According to B2GP-PLYP-D3(BJ)//ωB97X-D3(BJ), the gas-phase dissociative electron attachment e⁻ + CH3CF=CH2 → CH2=CF⁻ + CH3 (parent molecule: 2-fluoropropene) (remark: not checked against measurements) has a thermochemical threshold at 0 K of 3.03 eV.

At the PBE0-D3(BJ)//ωB97X-D3(BJ) level, the NH2⁺ + SnH2 + 2e⁻ fragmentation channel of gas-phase SnH2(NH2) under electron impact (remark: not checked against measurements) shows a thermochemical threshold at 0 K of 13.20 eV.